| crystal | case | theory | remark | result |
|---|---|---|---|---|
| aqueous cleavage of the Si-Si bond of SiF3-SiH2CH3 (a cluster model of carbon-doped silicon) by OH⁻ | plus 3 explicit H2O, etchant conc. 1 M, proceeding associatively | ωB97M-V/C-PCM//B3LYP-D4 | this method missed its lab check | ΔG(separated reactants → TS1) for Si-O formation with 2 H transfers at 25 °C 35.8 kJ/mol; ΔG of the first intermediate (adduct) vs. separated reactants at 25 °C -64.6 kJ/mol; Gibbs free energy ΔG at 25 °C of the second transition state, in which the Si–Si bond breaks, referenced to infinitely separated reactants 25.6 kJ/mol; Gibbs free energy of the second intermediate (bond cleaved, new group on the central atom) relative to the separated reactants at 25 °C 12.8 kJ/mol; Gibbs free energy of TS3 (2 H transfers) relative to the separated reactants at 25 °C 21.9 kJ/mol; G_rel of the product complex (25 °C, reference: infinitely separated reactants) -180.4 kJ/mol |
| H3PO4-assisted hydrolysis of the Si–O bond in Si(CH3)(OH)2-OH (a low-k organosilicate cluster model) in aqueous solution | plus 3 explicit H2O, etchant conc. 1 M, proceeding associatively | ωB97M-V/SMD//B3LYP-D4 | this method missed its lab check; in ωB97M-V/SMD it lies below a neighboring minimum, so is no barrier from that side | ΔG(separated reactants → TS1) for Si-O formation with 2 H transfers at 25 °C 75.6 kJ/mol |
| the aqueous cleavage of the Si-O bond of SiF3-OSiH3 (a cluster model of SiO2) by acid hydrolysis with H3O⁺ | no further explicit waters, etchant at 1 mol/L, associative path | ωB97M-V/C-PCM//B3LYP-D4 | this method missed its lab check; with so few waters the separated reactants lie too high, so the etchant seems too reactive | Gibbs free energy of the first transition state (Si-O bond formation and H transfer) relative to the separated reactants at 25 °C 91.8 kJ/mol; ΔGIM relative to the sum of the isolated reactants (adduct intermediate, T = 25 °C) 55.4 kJ/mol; free energy of the second transition state (Si–O bond breaking and hydrogen transfer) with respect to the isolated reactants at 25 °C 99.5 kJ/mol; G_rel of the product complex (25 °C, reference: infinitely separated reactants) 40.0 kJ/mol |
| aqueous oxidation of the Si(OH)F-Si back bond at an edge site of an H-capped Si10 cluster modelling silicon (100), by peracetic acid with HF | stepwise oxidation mechanism, with 3 additional explicit waters, etchant as a preformed complex at 1 M | ωB97M-V/SMD//B3LYP-D4 | this method missed its lab check; in ωB97M-V/SMD it lies below a neighboring minimum, so is no barrier from that side | Gibbs free energy of the first transition state (Si-O bond formation and H transfer) relative to the separated reactants at 25 °C 40.2 kJ/mol; ΔG‡(TS2, H transfer) measured from the separated reactants at 25 °C 38.1 kJ/mol |
| silicon-germanium bond oxidation by an aqueous etchant of H2O2 plus HCl in the Si(GeH3)2(OH)-GeH3 cluster used to model SiGe | stepwise oxidation mechanism, with 3 additional explicit waters, etchant as a preformed complex at 1 M | ωB97M-V/SMD//B3LYP-D4 | this method missed its lab check; in ωB97M-V/SMD it lies below a neighboring minimum, so is no barrier from that side | Gibbs free energy of the first transition state (Si-O bond formation and H transfer) relative to the separated reactants at 25 °C 48.7 kJ/mol |
| oxidative attack of aqueous H2O2 on the Si–C bond of the Si(OSiH3)2(OH)-CH3 cluster used to model a low-κ organosilicate | explicit solvation by 3 extra waters, 1 molar etchant, oxidation in more than one elementary step | ωB97M-V/C-PCM//B3LYP-D4 | this method missed its lab check; in ωB97M-V/SMD it lies below a neighboring minimum, so is no barrier from that side | ΔG(separated reactants → TS1) for Si-O formation with 2 H transfers at 25 °C 101.1 kJ/mol |
| the aqueous cleavage of the Si-O bond of SiF3-OSiH3 (a cluster model of SiO2) by OH⁻ | 2 further explicit waters, etchant at 1 mol/L, associative path | ωB97M-V/C-PCM//B3LYP-D4 | this method missed its lab check; no saddle was found, so a constrained structure stands in for it | Gibbs free energy of the first transition state (Si-O bond formation and H transfer) relative to the separated reactants at 25 °C 33.0 kJ/mol |
| Si–O bond scission of Si(CH3)2–O by aqueous HF in cyclic Si(CH3)2O(SiH2O) (cluster model for a low-dielectric-constant organosilicate) | plus 3 explicit H2O, etchant conc. 1 M, proceeding associatively | DLPNO-CCSD(T)/CBS//B3LYP-D4 plus ωB97M-V/SMD solvation | this method missed its lab check; a structure keeps a stray imaginary mode | Gibbs free energy of the first transition state (Si-F bond formation and H transfer) relative to the separated reactants at 25 °C 43.2 kJ/mol; ΔGIM relative to the sum of the isolated reactants (adduct intermediate, T = 25 °C) 31.3 kJ/mol; free energy of the second transition state (Si–O bond breaking) relative to the isolated reactants at 25 °C 37.8 kJ/mol |
| acid hydrolysis of the Si–Si bond in the silicon cluster model SiH2F-SiH3 by H3O⁺ in aqueous solution | plus 3 explicit H2O, etchant conc. 1 M, proceeding associatively | ωB97M-V/C-PCM//B3LYP-D4 | this method missed its lab check; no saddle was found, so a constrained structure stands in for it; probably too high, as the hydronium must stay beside the bond | Gibbs free energy of the first transition state (Si-O bond formation) relative to the separated reactants at 25 °C 67.5 kJ/mol |
| breaking of the Hf-O bond by HF(aq) in hafnium silicate modeled as the cluster Hf(OH)3-OSi(OH)3 | 3 extra explicit H2O, [etchant] = 1 M, incoming ligand coordinates to the metal first | LC-ωPBE-D3(BJ)/SMD//B3LYP-D4 | this method missed its lab check; includes the metal's uptake of water; the metal may hold too few waters; forms with a further bridge, which can be much lower, were left out | Gibbs free energy of the first transition state (Hf-F bond formation) relative to the separated reactants at 25 °C -15.7 kJ/mol; ΔG‡ for Hf-O bond cleavage via TS3 measured from the separated reactants at 25 °C -24.4 kJ/mol |
| cleavage of the Si–O bond by aqueous OH⁻ in the Si(OSiH3)2F-OSiH3 cluster model of SiO2 | plus 3 explicit H2O, etchant conc. 1 M, proceeding associatively | r2SCAN-D4/SMD//B3LYP-D4 | this method missed its lab check; no saddle was found, so a constrained structure stands in for it | Gibbs free energy of the first transition state (Si-O bond formation) relative to the separated reactants at 25 °C 35.1 kJ/mol |
| the aqueous oxidation of the Si-As bond of SiH2(OH)-AsH2 (a cluster model of arsenic-doped silicon) by H2O2 with HCl | 3 further explicit waters, etchant at 1 mol/L, its parts already together, multistep oxidation | r2SCAN-D4/SMD//B3LYP-D4 | this method missed its lab check; no saddle was found, so a constrained structure stands in for it | Gibbs free energy of the first transition state (Si-O bond formation) relative to the separated reactants at 25 °C 52.5 kJ/mol |
| aqueous cleavage of the Ge-Ge bond of GeH-Ge at a corner of a ten-atom cage cut from germanium and capped with H, as on a (111) face (a cluster model of germanium) by F⁻ | direct reaction in 1 M etchant without forming an adduct, 3 extra explicit solvent waters | ωB97M-V/C-PCM//B3LYP-D4 | this method missed its lab check; no saddle was found, so a constrained structure stands in for it | ΔG‡ of the first step (concerted Ge–F formation and Ge–Ge cleavage) measured from the separated reactants at 25 °C 144.1 kJ/mol |
| Si–Ge bond cleavage in Si(GeH3)2(OH)-GeH3 (a cluster model of SiGe) by aqueous F⁻ in the presence of NH4⁺ | associative mechanism, 3 additional explicit waters, preformed etchant complex at 1 mol/L | LC-ωPBE-D3(BJ)/SMD//B3LYP-D4 | this method missed its lab check; the vibrations don't confirm a saddle | Gibbs free energy of the first transition state (Si-F bond formation) relative to the separated reactants at 25 °C 45.0 kJ/mol |
| Ge–Ge bond cleavage in Ge(GeH3)2(OH)-GeH3 (Ge cluster model) by H2O, assisted by NH3, in aqueous solution | plus 3 explicit H2O, etchant conc. 1 M, proceeding associatively | ωB97M-V/C-PCM//B3LYP-D4 | this method missed its lab check; in ωB97M-V/SMD it lies below a neighboring minimum, so is no barrier from that side | Gibbs free energy of the first transition state (Ge-O bond formation and H transfer) relative to the separated reactants at 25 °C 55.1 kJ/mol |
| aqueous-phase hydrolysis of the Si-O linkage by H3O⁺ in the Si(CH3)(OH)2-OH cluster representing a low-κ organosilicate dielectric | plus 3 explicit H2O, etchant conc. 1 M, proceeding associatively | LC-ωPBE-D3(BJ)/SMD//B3LYP-D4 | this method missed its lab check; in ωB97M-V/SMD it lies below a neighboring minimum, so is no barrier from that side; probably too high, as the hydronium must stay beside the bond | Gibbs free energy of the first transition state (Si-O bond formation and H transfer) relative to the separated reactants at 25 °C 74.7 kJ/mol; free energy of the second transition state (Si–O bond breaking and hydrogen transfer) with respect to the isolated reactants at 25 °C 71.8 kJ/mol |